tetragonal Br4RbTl (space group I41/a), (213) facet; r2SCAN+rVV10; surface energy: 0.2 J m-2
monoclinic tricobalt tetraselenide (Co3Se4) (space group C2/c), (111) facet; r2SCAN; surface energy: 0.6 J m-2
trigonal lithium oxide (Li2O) (space group P-3), (11-20) facet; r2SCAN (remark: perhaps lowered by a distortion); surface energy: 0.7 J m-2
Ti5Fe6Ga (space group Cmmm), (132) surface, no spin; r2SCAN; surface energy: 2.9 J m-2
tetragonal H10Y7Zn2 (space group I4/mmm), (107) facet; PBEsol; surface energy: 1.1 J m-2
CoO(OH) (space group Pnma), (100) surface, no spin; r2SCAN+rVV10; surface energy: 1.7 J m-2
triclinic B6LiNa5O12 (space group P1), (201) facet; r2SCAN; surface energy: 0.6 J m-2
orthorhombic Fe12Ga5GeV6 (space group Cmmm), (041) facet; r2SCAN; surface energy: 2.3 J m-2